First-principles data

Crystal	Symmetry	Case	Theory	Remark	Result
Pt₂SnBi intermetallic	#59	-	WC	-	mean density of states in a window of roughly ±0.2 eV centred on E_F 0.441 states/eV per atom
MoFe₄ intermetallic	#139	(001) face, 14.5 Å film	PBEsol+SOC	-	mean density of states in a window of roughly ±0.2 eV centred on E_F 1.060 states/eV per atom; highest spin moment of any atom 2.965 Bohr magnetons; maximum on-site orbital magnetic moment (absolute value) 0.093 Bohr magnetons
AuAgCuIn intermetallic	#156	-	r²SCAN+SOC	-	mean density of states in a window of roughly ±0.2 eV centred on E_F 0.296 states/eV per atom
lutetium bismuth oxide Lu₂BiO₂	#139	-	r²SCAN+D3(BJ)-ATM	-	mean density of states in a window of roughly ±0.2 eV centred on E_F 0.105 states/eV per atom
Sc₂SbTe	#194	(112̄0) face, 10.2 Å film	LDA	-	mean density of states in a window of roughly ±0.2 eV centred on E_F 0.585 states/eV per atom
PdIn₂ intermetallic	-	(111)-oriented film, about 7 Å thick	rVV10	doubtful	mean density of states in a window of roughly ±0.2 eV centred on E_F 0.560 states/eV per atom
HoCu₂In intermetallic	#225	-	OFR2	-	mean density of states in a window of roughly ±0.2 eV centred on E_F 2.070 states/eV per atom; ⟨v_F⟩ 1.475 10⁵ m/s; DOS spin polarization near E_F -77.75 %; highest spin moment of any atom 3.527 Bohr magnetons
Ti2PtSi2	P4/mbm	(100) surface, 9.3 Å film	r²SCAN+SOC	-	mean density of states in a window of roughly ±0.2 eV centred on E_F 0.737 states/eV per atom
BaLaAu₄ intermetallic	#191	-	PBEsol	-	mean density of states in a window of roughly ±0.2 eV centred on E_F 0.566 states/eV per atom; modulus of rigidity (Hill average) 15.48 GPa; VRH Young's modulus 42.96 GPa; single-crystal elastic constant C11 116.2 GPa; single-crystal elastic constant C12 93.85 GPa; single-crystal elastic constant C13 37.98 GPa
La₃Ag₂Zn intermetallic	-	(110)-oriented film, about 11 Å thick ({110} on the underlying cubic axes)	vdW-DF2	-	mean density of states in a window of roughly ±0.2 eV centred on E_F 1.127 states/eV per atom
MgNi intermetallic	#194	(101̄0) face, 4.3 Å film	PBEsol	-	mean density of states in a window of roughly ±0.2 eV centred on E_F 0.781 states/eV per atom
Ti₂CF₂ MXene	-	-	r²SCAN	-	mean density of states in a window of roughly ±0.2 eV centred on E_F 0.354 states/eV per atom
ZrTa2Ir2Ga2	R-3m	-	r²SCAN	-	mean density of states in a window of roughly ±0.2 eV centred on E_F 0.256 states/eV per atom
ReB2-type ruthenium diboride	#194	(101̄0) face, 10.0 Å film	PBEsol	-	mean density of states in a window of roughly ±0.2 eV centred on E_F 0.358 states/eV per atom
CoNi5	P4/mmm	(110) surface, 6.9 Å film	PBEsol	-	mean density of states in a window of roughly ±0.2 eV centred on E_F 1.511 states/eV per atom; DOS spin polarization near E_F -79.83 %; highest spin moment of any atom 1.898 Bohr magnetons
YGa₃Al₂ intermetallic	#164	(112̄0) face, 9.0 Å film	vdW-DF-C09	doubtful	mean density of states in a window of roughly ±0.2 eV centred on E_F 0.631 states/eV per atom
TaNb₁₁ intermetallic	#71	(001) face, 4.9 Å film	HSE06	-	mean density of states in a window of roughly ±0.2 eV centred on E_F 0.599 states/eV per atom
MgPt₂Ga intermetallic	#194	(112̄0) face, 10.6 Å film	mBEEF	doubtful	mean density of states in a window of roughly ±0.2 eV centred on E_F 0.430 states/eV per atom
L12 TaRh3	Pm-3m	-	HSE06	-	mean density of states in a window of roughly ±0.2 eV centred on E_F 0.341 states/eV per atom; ⟨v_F⟩ 6.986 10⁵ m/s
tantalum molybdenum nitride TaMoN	#129	(110) face, 10.8 Å film	MS-B86bl	-	mean density of states in a window of roughly ±0.2 eV centred on E_F 0.363 states/eV per atom
FeRh₂Al₈ intermetallic	#71	(001) face, 10.7 Å film	r²SCAN+rVV10	not the ground state; doubtful	mean density of states in a window of roughly ±0.2 eV centred on E_F 0.273 states/eV per atom
CaY2Ru	-	(110) film, about 10 Å thick (on the ordered crystal's own axes), with Sr for the outermost Ca	HSE06	-	mean density of states in a window of roughly ±0.2 eV centred on E_F 0.795 states/eV per atom
ordered W₀.₅Mo₀.₅	#227	(111) face, 3.6 Å film	LDA	-	mean density of states in a window of roughly ±0.2 eV centred on E_F 2.012 states/eV per atom
YPd2Au8	C2/m	(100) surface, 21.6 Å film	HSE06	-	mean density of states in a window of roughly ±0.2 eV centred on E_F 0.292 states/eV per atom
uranium oxysulfide	#129	-	r²SCAN	doubtful	mean density of states in a window of roughly ±0.2 eV centred on E_F 0.520 states/eV per atom; DOS spin polarization near E_F 100 %
NbGeAs	P4/nmm	(100) surface, 8.9 Å film	LDA	-	mean density of states in a window of roughly ±0.2 eV centred on E_F 0.548 states/eV per atom
LaPt	-	(110) film, about 13 Å thick, with Gd for the outermost La	r²SCAN	-	mean density of states in a window of roughly ±0.2 eV centred on E_F 0.526 states/eV per atom; DOS spin polarization near E_F 0.02 %; highest spin moment of any atom 7.059 Bohr magnetons
VNiGa intermetallic	#194	(112̄0) face, 6.2 Å film	PBEsol	-	mean density of states in a window of roughly ±0.2 eV centred on E_F 0.881 states/eV per atom
zirconium molybdenum telluride ZrMoTe₄	#8	two-dimensional (2D) nanosheet, 1 layer	r²SCAN+rVV10	doubtful: the average over energy may be far from the value at the Fermi level itself, and can even change the other way	mean density of states in a window of roughly ±0.2 eV centred on E_F 0.648 states/eV per atom
Ta₄Nb₃ intermetallic	#166	(0001) face, 6.6 Å film	v2-sregTM	-	mean density of states in a window of roughly ±0.2 eV centred on E_F 1.070 states/eV per atom
HfPtPd₂ intermetallic	#139	-	rev-vdW-DF2	-	mean density of states in a window of roughly ±0.2 eV centred on E_F 0.419 states/eV per atom; ⟨v_F⟩ 4.397 10⁵ m/s
Cu2ZrTe3	C2/m	(001) surface, 14.3 Å film	LDA	-	mean density of states in a window of roughly ±0.2 eV centred on E_F 0.094 states/eV per atom